Simulation summary

volume diffusion of Pt in fcc Ir | RPBE (remark: the same calculation in r2SCAN missed its lab check) | migration energy of the substitutional platinum–iridium vacancy complex: 2.49 eV